Task: estimate the PBEsol result for the (11-20) surface of rhombohedral Bi (space group R-3m) (13.6 Å film).
Answer: surface formation energy 0.5 J/m2
Experimentally, Bi (phase not stated) has a mean surface energy of 0.521 J/m² (512 K, in vacuum or argon).

Q: What does PBE+D3(BJ) give for the (110) surface of Li2SiO3 (space group Cmc21) (13.7 Å film) (remark: doubtful: it includes the strain energy of another functional's geometry)?
A: The surface formation energy is 1.8 J/m2.

Task: estimate the MACE-MPA-0 (machine-learned potential) result for the (110) surface of fluorite-type LaH2 (space group Fm-3m) (4.0 Å film).
Answer: surface formation energy 0.8 J/m2

Task: estimate the LDA result for TiVS2(010) surface (space group Pmc2_1, orthorhombic) (17.4 Å thin film) (remark: doubtful: it includes the strain energy of another functional's geometry).
Answer: surface formation energy 2.0 J/m2